crystal  case  method  remark  result
reaction Ru(dmbd)(CO)3* → Ru(CH3C(CH)C(CH2)CH3)(CO)3* + H* on Ru(0001) precovered with 7.5 O per nm²  1.59 nm² cell, dmbd: 2,3-dimethylbutadiene  RPBE//rev-vdW-DF2  an adsorbed state may be short-lived; the reactant is unbound in this method, so this means little  E_a from the adsorbed reactant 0.92 eV
reaction SiH2I2* → SiHI2* + H* on Si-terminated CoSi2(111) precovered with 4.0 (Cp) per nm²  1.49 nm² cell  r2SCAN+rVV10//rev-vdW-DF2  the same calculation in rev-vdW-DF2 missed its lab check on clean surfaces' barriers  E_a from the adsorbed reactant 0.95 eV; apparent activation energy relative to the gas-phase reactant 0.37 eV
reaction Hdmap* → dmap* + H* on Si-terminated NiSi2(111)  Hdmap: 1-dimethylamino-2-propanol, dmap: 1-dimethylamino-2-propoxide  rev-vdW-DF2  this method missed its lab check  E_a from the adsorbed reactant 0.51 eV; apparent activation energy relative to the gas-phase reactant -0.55 eV
the reaction Rh(cod)(Cp)* → Rh(cod)* + (Cp)* on Rh(211)  cod: 1,5-cyclooctadiene  RPBE//rev-vdW-DF2  the reactant is unbound in this method, so this means little  E_a from the adsorbed reactant 0.09 eV
surface reaction CHCHC(a) → CCHC(a) + H(a) on the Si termination of TiSi(210) (unit cell axes b < c < a)  -  RPBE//rev-vdW-DF2  -  E_a from the adsorbed reactant 1.13 eV
*Al(CH3)2ClI → *Al(CH3)2Cl + *I on Al3Ti(110) (Al-terminated)  -  RPBE//rev-vdW-DF2  -  E_a from the adsorbed reactant 0.59 eV
bond scission of adsorbed CH3N(CH2)CH3 that gives CH3N(CH2)CH2* and H* on nickel (111)  -  RPBE//rev-vdW-DF2  -  E_a from the adsorbed reactant 0.97 eV
the reaction Mo(CH3C(CH2)(CH3)N)* → Mo* + CH3C(CH2)(CH3)N* on Mo/Si-terminated tetragonal MoSi2(110)  -  rev-vdW-DF2  this method missed its lab check; the saddle has no imaginary mode on a rigid slab  E_a from the adsorbed reactant 1.05 eV
bond scission of adsorbed MoOCl4 that gives MoOCl3* and Cl* on molybdenum (321)  -  r2SCAN+rVV10//rev-vdW-DF2  the same calculation in rev-vdW-DF2 missed its lab check; it probably has a faster way to split; further bonds break past the saddle  E_a from the adsorbed reactant 0.06 eV; apparent activation energy relative to the gas-phase reactant -7.53 eV
SiBr2I2_ads → SiBr2I_ads + I_ads on silicon-terminated TiSi2(111) with the C54 structure  -  rev-vdW-DF2  this method missed its lab check  E_a from the adsorbed reactant 0.12 eV; apparent activation energy relative to the gas-phase reactant -0.56 eV
*AlH3Cl → *AlH2Cl + *H on the Al/Rh-terminated RhAl(110) facet  -  RPBE//rev-vdW-DF2  -  E_a from the adsorbed reactant 0.06 eV
the reaction CH3C(CH)N* → CH3C(C)N* + H* on Co(0001)  -  optB88-vdW//rev-vdW-DF2  the same calculation in rev-vdW-DF2 missed its lab check  E_a from the adsorbed reactant 0.69 eV
the reaction Ir(cyclo[C(CH2)CHCHCHCH])(chd)* → Ir(chd)* + cyclo[C(CH2)CHCHCHCH]* on Ir(211)  chd: 1,3-cyclohexadiene  r2SCAN+rVV10//rev-vdW-DF2  the same calculation in rev-vdW-DF2 missed its lab check; a pose with a barely broken bond is lower; an earlier saddle may be higher  E_a from the adsorbed reactant 0.17 eV
reaction cyclo[CH(SiCl)CHCHCHCH]* → cyclo[CH(Si)CHCHCHCH]* + Cl* on Ni/Si-terminated NiSi(010) (axes b < a < c)  -  RPBE//rev-vdW-DF2  -  E_a from the adsorbed reactant 0.54 eV
the reaction Ti(NH2)(HI)I2* → Ti(NH2)I2* + HI* on N/Ti-terminated TiN(100)  -  rev-vdW-DF2  this method missed its lab check; a bond is so stretched that an adsorbate may be little more than its pieces; the path may not begin at the reactant's pose  E_a from the adsorbed reactant 0.13 eV
*CH3NCH2 → *CH3NCH + *H on the Al/Co-terminated CoAl(110) facet  -  r2SCAN+rVV10//rev-vdW-DF2  the same calculation in rev-vdW-DF2 missed its lab check; the slab's lower magnetic state isn't used  E_a from the adsorbed reactant 0.05 eV; apparent activation energy relative to the gas-phase reactant -2.31 eV
bond scission of adsorbed CH3C(CH2)(CH3)NH2 that gives CH3C(CH)(CH3)NH2* and H* on copper (111)  -  rev-vdW-DF2  this method missed its lab check  E_a from the adsorbed reactant 1.15 eV
formation of cyclo[C(C)CCHCHCH]* and H* from cyclo[C(CH)CCHCHCH]* on the Al3Sc(111) facet with Al/Sc termination  -  rev-vdW-DF2  this method missed its lab check  E_a from the adsorbed reactant 1.31 eV
decomposition of *Al(CH3)3 to *Al(CH3)2 and *CH3 over Al-terminated θ-CuAl2(001) already covered by 5.5 Cl adatoms per nm²  1.46 nm² cell  RPBE//rev-vdW-DF2  the surface itself rearranges; the layer rearranges into a higher form than its reference, and a lower one may exist  E_a from the adsorbed reactant 0.92 eV; apparent activation energy relative to the gas-phase reactant 0.98 eV
the reaction CH3CH2CH3* → CH3CH2CH2* + H* on Si-terminated HfSi(210) (axes b < c < a)  -  optB88-vdW//rev-vdW-DF2  the same calculation in rev-vdW-DF2 missed its lab check  E_a from the adsorbed reactant 1.14 eV; apparent activation energy relative to the gas-phase reactant 0.60 eV
formation of cyclo[CH2CH2CHCHCH]* and H* from cyclo[CH2CH2CH2CHCH]* on the Si termination of MnP-type RhSi(011) (lattice constants b < a < c)  -  rev-vdW-DF2  this method missed its lab check  E_a from the adsorbed reactant 0.69 eV; apparent activation energy relative to the gas-phase reactant -0.39 eV
bond scission of adsorbed COOH that gives COH* and O* on tungsten (110)  -  rev-vdW-DF2  this method missed its lab check  E_a from the adsorbed reactant 0.23 eV
TaNF2(ads) → TaNF(ads) + F(ads) on ε-TaN(10-11) (N termination)  -  rev-vdW-DF2  this method missed its lab check  E_a from the adsorbed reactant 0.72 eV
reaction Ru(Me-amd)2* → Ru(Me-amd)* + Me-amd* on Ru/Si-terminated CsCl-type RuSi(110)  Me-amd: N,N'-dimethylacetamidinate  rev-vdW-DF2  this method missed its lab check; the barrier may be far too high, as the path may not begin at the reactant's lowest pose  E_a from the adsorbed reactant 1.12 eV